According to DFT (r2SCAN), cleavage through a sheet of interstitial H in the (111) plane of Ir in Fm-3m (15.63 H per nm² or 1 per primitive cell of the plane, neutral cell, cut between atomic planes 2.22 Å apart) (remark: not checked against measurements) has a rigid ΔW_sep per H atom (doped minus pure crystal) of -1.31 eV, a theoretical cohesive strength for rigid-block separation of 18.5 GPa and a relative shift of the maximum traction from the pure-crystal value of -56.7 %.

At the r²SCAN+rVV10 on r²SCAN geometries level, cleavage through a sheet of interstitial H in the (001) plane of MoSi2 in I4/mmm (C11b structure, 2.44 H per nm² or 1 per 4 primitive cells of the plane, neutral cell, cut between atomic planes 1.33 Å apart, with Si outermost on both sides) (remark: not checked against measurements) shows a rigid ΔW_sep per H atom (doped minus pure crystal) of -0.47 eV, a critical stress σc for rigid cleavage, estimated at the r²SCAN peak-stress opening of 36.2 GPa and a relative change in peak traction compared with the pure crystal, estimated at the r2SCAN peak opening of -0.3 %.